| crystal | space group | theory | remark | magnetic moment [μB per atom] |
|---|---|---|---|---|
| hexagonal AgS2Ta | P63/mmc, #194 | DFT-r2SCAN | - | 0.00 |
| AgBiHgBr6 | R3 | r2SCAN+rVV10 | - | 0.00 |
| hexagonal InRh3SbSn | P-6m2, #187 | DFT-r2SCAN | - | 0.00 |
| Hg2I2ClF | Cm | rev-vdW-DF2 | - | 0.00 |
| cubic Re3Tc | Pm-3m, #221 | DFT-r2SCAN | - | 0.00 |
| CaPdGe | Pnma | DFT-r2SCAN | - | 0.00 |
| orthorhombic B2PrRe2 | Fddd, #70 | DFT-r2SCAN | 4f moments left out | 0.00 |
| cubic Cl6K2LuNa | Fm-3m, #225 | r2SCAN+rVV10 | - | 0.00 |
| cubic K4O4Ti | P-43m, #215 | DFT-HSE06 | - | 0.00 |
| orthorhombic HfSSc2Se3 | Amm2, #38 | r2SCAN+rVV10 | - | 0.00 |
| orthorhombic BTi2 | Cmcm, #63 | DFT-r2SCAN | - | 0.00 |
| trigonal HgPd2Se3 | P-3m1, #164 | DFT-r2SCAN | - | 0.00 |